[r2SCAN shifted to the HSE06 gap] K2Tl2MnO6 [C2/m]: refractive index at 589 nm (perpendicular to the ab plane) = 2.03, refractive index at 589 nm (along a) = 2.40, refractive index at 589 nm (along b) = 2.43
[r2SCAN shifted to the HSE06 gap] lithium tantalate [P4mm]: refractive index at 589 nm (across c) = 1.99, refractive index at 589 nm (along c) = 2.02; vs experiment: LiTaO3 (R3c): refractive index 2.1366 (at 1058 nm, in the basal plane), refractive index 2.188 (single crystal, along c, typical value)
[r2SCAN+rVV10 shifted to the HSE06 gap] Ca6As2PBr3 [C2/m]: refractive index at 589 nm (perpendicular to the ab plane) = 2.53, refractive index at 589 nm (along b) = 2.67, refractive index at 589 nm (along a) = 2.67
[r2SCAN shifted to the HSE06 gap] Pm(SO4)F [Pnma]: refractive index at 589 nm (along a) = 1.64, refractive index at 589 nm (along b) = 1.61, refractive index at 589 nm (along c) = 1.65